First-principles data

r²SCAN gives dolomite-type BaSn(BO3)2 a bulk modulus B0 of 108 GPa.
Boltzmann equation in r²SCAN+rVV10 predicts that Ga5As3Te3 (space group Cm, no. 8) (temperature: 300) has a directionally averaged lattice thermal conductivity κL at 300 K from the r2SCAN phonon BTE of 8.11 W/(m·K), a κ_lat along the lowest-conductivity axis (T = 300 K, r2SCAN+rVV10) of 7.25 W/(m·K), a r2SCAN+rVV10 anisotropy ratio (max/min) of the lattice thermal conductivity at 300 K of 1.21, a r2SCAN+vdW average phonon linewidth-to-frequency ratio at 300 K of 0.7 % and an off-diagonal share of the lattice thermal conductivity at 300 K from r2SCAN Boltzmann transport of 0.83 %.
DD-r²SCANH with spin-orbit coupling predicts that Ag2BeSiTe4 (space group I-4, no. 82) has a computed bandgap energy of 1.6 eV.
r²SCAN predicts that Nb4BeC2 (space group Cmcm, no. 63) has a calculated density of 7.31 g/cm^3, a formation energy with respect to competing phases of -3 meV atom⁻¹, a cohesive energy (E_coh) of 6.92 eV atom⁻¹ and a DOS(EF) of 0.35 per eV per atom.
r²SCAN+U predicts that CuCr2O4 (space group I41/amd, no. 141) has a calculated density of 5.40 g/cm^3 and a formation energy with respect to competing phases of 15 meV atom⁻¹. As measured, it has a density of 5.4 g/cm³ (tetragonal, 298 K).
r²SCAN+rVV10 gives Hf3Ir (space group I-42m) an E_f of -0.6 eV atom⁻¹.
r²SCAN+rVV10 gives Y2Ga (space group Pnma, no. 62) a modulus of rigidity of 22 GPa and a Young's modulus E of 59 GPa.
revTPSS gives LaFeB (space group I4/mmm) (remark: the magnetic order is undecided) a net spin moment of 0.0 μB per atom.
Boltzmann equation in r²SCAN, with Cu's mass set to 107.9 gives ordered CuGaSe1.5S0.5 (space group C2, no. 5) (temperature: 300, mass of: Cu, mass: 107.9) a r2SCAN Boltzmann-transport lattice thermal conductivity κ_lat at 300 K, averaged over x, y and z, with the mass of one element artificially changed of 4.72 W/(m·K), a lattice thermal conductivity along the most conductive direction at 300 K (BTE, r2SCAN, atomic mass of one element changed) of 4.98 W/(m·K), a lattice thermal conductivity along the least conductive direction at 300 K (BTE, r2SCAN, one element's atomic mass modified) of 4.58 W/(m·K), a κL,max/κL,min at 300 K (r²SCAN, BTE, mass of one element modified) of 1.09, a mean phonon thermal conductivity of the isotopically pure crystal at 300 K from the Boltzmann transport equation in r2SCAN, with the mass of one element altered of 4.74 W/(m·K) and an average phonon linewidth-to-frequency ratio at 300 K from the r2SCAN Boltzmann transport equation with the mass of one element modified of 2.56 %.
Boltzmann equation in r²SCAN gives PtGeSe (space group Pca21, no. 29) an off-diagonal share of the lattice thermal conductivity at 300 K from r2SCAN Boltzmann transport of 0.45 %, a lattice thermal conductivity anisotropy ratio κ_max/κ_min at 300 K (BTE, r2SCAN) of 1.40, a smallest eigenvalue of the κL tensor at 300 K (r2SCAN-BTE) of 12.29 W/(m·K), a mean relative phonon linewidth at 300 K (r2SCAN) of 0.3 % and an avg. lattice thermal conductivity (LTC) at 300 K with the r2SCAN meta-GGA of 15.02 W/(m·K).
r²SCAN gives ordered HgGe0.5Si0.5As2 (space group I-4, no. 82) (remark: without scattering by electrons) a r2SCAN-BTE κl ∥ a at 300 K of 1.15 W/(m·K), a b-axis lattice thermal conductivity at 300 K from the Boltzmann transport equation with r2SCAN of 1.15 W/(m·K), a c-axis lattice thermal conductivity at 300 K from the Boltzmann transport equation with r2SCAN of 0.99 W/(m·K), a κL (avg., isotopically pure, 300 K, r2SCAN-BTE) of 1.11 W/(m·K) and a max. principal κL (300 K, BTE, r2SCAN) of 1.15 W/(m·K).
the bands' velocities (r²SCAN, with PBEsol's spin-orbit correction) predicts that InTaS2 (space group P-6m2) has an unscreened plasma frequency ωp from the r²SCAN functional of 3.81 eV.
r²SCAN with independent particles and HSE06's gap, where absorption reaches 1 per μm gives BaAl(BO3)F2 (space group P-62c, no. 190) (remark: by direct transitions alone, 0.66 eV above the indirect gap) an absorption onset (α = 1 μm⁻¹) of 8.96 eV.
r²SCAN, averaged at 300 K, over all directions predicts that monoclinic In2Ge2O7 has an avg. mh* of 3.24 mₑ.
r²SCAN predicts that Tm3Fe2Ge3 (space group Cmcm) has a calculated density of 9.23 g/cm^3, a formation energy with respect to competing phases of 50 meV atom⁻¹ and a DOS(EF) of 0.46 per eV per atom.
HSE gives Ag3Mo3O9(AsO4) (space group R-3m) a volume of 18 Å3/atom.